DFT results

At the HSE06 ΔSCF on r2SCAN+rVV10 geometries level, a C atom (in C12H15Hf; bonded to 3 C and Hf; one of 2 alike) of the adsorbed product of the step O-Hf(MeCp)2(OMe)* → O-HfH(MeCp)2* + H2C=O (earlier: Hf(MeCp)2Me(OMe) binds at O-H and loses Me as CH4) on α-cristobalite SiO2(101) with 4.9 single silanols per nm² (coverage 0.61 per nm²) (remark: not checked against measurements; the product may have lower forms) shows a core-level C 1s binding-energy shift (relative to C bonded to 3 C and Hf in gaseous Hf(MeCp)2Me(OMe)) of 0.57 eV.